Ir2CoNiRh2Al8 (Imm2)
functional: hybrid DFT (HSE06)
calculated band gap Eg: 0.00 eV

monoclinic VScAsPO8 (Cm)
functional: TASK
magnetization M: 0.17 μB/atom

cubic Al2FeMn (Fm-3m)
functional: hybrid DFT (HSE06)
density of states within about 0.4 eV of the Fermi energy: 0.300 states/eV per atom
spin polarization near the Fermi level: -45.32 %
highest spin magnetic moment among all atomic sites: 3.701 μB

Ga2IrSc, slab model of the (110) surface, with a thickness of about 8 Å, orientation given in the ordered crystal's own axes
functional: mBEEF
WF: 3.68 eV

monoclinic CsSiP2O7F (P21), Sb_P (site 2 of 2), site fraction 1/8
functional: r²SCAN+D3(BJ)
remark: doubtful: the cell isn't fully relaxed
substitution energy: 5.19 eV

SrAsH (P21/m)
functional: PET-OMat-S (machine-learned potential)
E_form: -0.72 eV/atom

orthorhombic ZnCaBaP2 (Cmc21)
functional: optB86b-vdW+U
calculated lowest direct bandgap: 0.809 eV

YLuNi2In4 (Amm2)
functional: r²SCAN+rVV10
mean atomic volume: 19.9 Å^3/atom

monoclinic GaMg2Ba2 (C2/c)
functional: DFT (r2SCAN)
mean atomic volume: 34.4 Å^3/atom

orthorhombic NiSrAs2 (Cmcm)
functional: MACE-MPA-0 (machine-learned potential)
K0: 71 GPa

tetragonal HfCo2Si2 (I4/mmm), Ti_Hf, site fraction 1/5
functional: r²SCAN+rVV10+SOC
remark: doubtful: it includes the strain energy of another functional's geometry
substitution energy: 0.75 eV

monoclinic Nb2Te3 (010) surface (C2/m), 3.6 Å thick film
functional: DFT (PBEsol)
average nearest-neighbor distance: 2.661 Å
film thickness t from the outermost nuclear positions: 5.039 Å
minimum atomic pair distance r_min: 2.612 Å